Computed values

HSE06 run on rhombohedral NiGe(BO₃)₂ in R3̄ finished: theoretical energy gap = 5.72 eV